Calculations on hafnium at the tungsten position in MoWGe2Si2 in No. 38 (x_Hf = 25%) with DFT (PBE) yield a lattice parameter a of 4.668 Å, a b lattice parameter of 4.674 Å, a unit-cell edge length c of 8.154 Å, an average of the 10 shortest interatomic distances from the doping site of 2.745 Å and a ΔV/V (per-atom volumes) of 2.183 %.

With DFT (PBE), we obtain for gold at the platinum position in FeCoPtNi intermetallic in No. 47 (-1% equibiaxial strain parallel to (001), a {001} plane of the underlying tetragonal lattice, Au doping level 12.5%) a lattice parameter a of 3.606 Å, a b lattice parameter of 3.627 Å, a unit-cell edge length c of 3.790 Å, an average of the 12 shortest interatomic distances from the doping site of 2.620 Å and a ΔV/V (per-atom volumes) of 0.450 %.